Computed values

Compound & Case & Method & Remark & Si-Cl distance at the transition state (a bond that the reaction forms) [Å] & O-H distance at the transition state (a bond that the reaction forms) [Å] & Scissile Cl–H bond length in the transition structure [Å] & Scissile Si–O bond length in the transition structure [Å] \\
\hline
OH-Si(111) (every atop Si site bearing one OH) & etch step (*Si)3Si(OH) + HCl(g) → (*Si)3SiCl + H2O(g) (HCl replacing OH), simulation cell of 1.15 nm² & r2SCAN+rVV10 & the saddle covers only a later part of the step & 2.48 & 0.97 & 2.59 & 1.95 \\